At the harmonic transition-state theory on rev-vdW-DF2 level, H₂(ads) → 2 H(ads) on Ru(0001) covered with 9.8 CO nm⁻² (surface cell area 1.02 nm²) (remark: this method missed its lab check on clean surfaces' barriers) shows a log10 of the forward rate constant in s⁻¹ (200 °C) of 12.7, a log10 of the forward rate constant in s⁻¹ (300 °C) of 12.7, a log10 of the forward rate constant in s⁻¹ (400 °C) of 12.8, a log10 of the backward rate constant in s⁻¹ (300 °C, per site at unit coverages) of 7.4 and a log10 of the reaction probability per collision from the gas (300 °C, if the layer doesn't block it) of 0.0.

At the harmonic transition-state theory on r2SCAN+rVV10//rev-vdW-DF2 level, the conversion of adsorbed N(CH₃)₃ and adsorbed oxygen into adsorbed CH₃N(CH₂)CH₃ and adsorbed OH on Mo(110) (remark: the same calculation in rev-vdW-DF2 missed its lab check on barriers) shows a log10 of the forward rate constant in s⁻¹ (200 °C, per site at unit coverages) of -1.4, a log10 of the forward rate constant in s⁻¹ (300 °C, per site at unit coverages) of 1.0, a log10 of the forward rate constant in s⁻¹ (400 °C, per site at unit coverages) of 2.6 and a log10 of the backward rate constant in s⁻¹ (300 °C, per site at unit coverages) of 3.7.

At the harmonic transition-state theory on r2SCAN+rVV10//rev-vdW-DF2 level, the reaction AlCl2F* → AlCl2* + F* on Al-terminated Al3Ta(110) (remark: the same calculation in rev-vdW-DF2 missed its lab check on barriers) shows a log10 of the forward rate constant in s⁻¹ (200 °C) of 4.8, a log10 of the forward rate constant in s⁻¹ (300 °C) of 6.4, a log10 of the forward rate constant in s⁻¹ (400 °C) of 7.4, a log10 of the backward rate constant in s⁻¹ (300 °C, per site at unit coverages) of 13.0 and a log10 of the reaction probability per collision from the gas (300 °C) of 0.0.

According to harmonic transition-state theory on optB88-vdW//rev-vdW-DF2, c-[CH(O)CHCHCHCHCH]* + O* → c-[CCHCH(O)CHCHCH]* + OH* on Rh(211) (remark: the same calculation in rev-vdW-DF2 missed its lab check on barriers; a lower minimum lies just before the saddle) has a log10 of the forward rate constant in s⁻¹ (200 °C, per site at unit coverages) of 2.6, a log10 of the forward rate constant in s⁻¹ (300 °C, per site at unit coverages) of 4.4 and a log10 of the forward rate constant in s⁻¹ (400 °C, per site at unit coverages) of 5.7.

At the harmonic transition-state theory on RPBE//rev-vdW-DF2 level, the splitting of CHCHCHC* into CHCHC* and CH* on the RuAl(100) surface with aluminum as the outermost layer shows a log10 of the forward rate constant in s⁻¹ (200 °C) of -2.3, a log10 of the forward rate constant in s⁻¹ (300 °C) of 0.4, a log10 of the forward rate constant in s⁻¹ (400 °C) of 2.3 and a log10 of the backward rate constant in s⁻¹ (300 °C, per site at unit coverages) of 5.1.

At the harmonic transition-state theory on r2SCAN+rVV10//rev-vdW-DF2 level, the elementary step *IrCl → *Ir + *Cl on Ir(111) (remark: the same calculation in rev-vdW-DF2 missed its lab check on barriers) shows a log10 of the forward rate constant in s⁻¹ (200 °C) of 0.4, a log10 of the forward rate constant in s⁻¹ (300 °C) of 2.5, a log10 of the forward rate constant in s⁻¹ (400 °C) of 3.9 and a log10 of the backward rate constant in s⁻¹ (300 °C, per site at unit coverages) of 10.4.

At the harmonic transition-state theory on rev-vdW-DF2 level, the reaction CH3CH2CH3* → CH3CHCH3* + H* on Al-terminated Al3Ti(110) (remark: this method missed its lab check on barriers) shows a log10 of the forward rate constant in s⁻¹ (200 °C) of -2.9, a log10 of the forward rate constant in s⁻¹ (300 °C) of -0.3, a log10 of the forward rate constant in s⁻¹ (400 °C) of 1.5, a log10 of the backward rate constant in s⁻¹ (300 °C, per site at unit coverages) of 4.7 and a log10 of the reaction probability per collision from the gas (300 °C) of -13.0.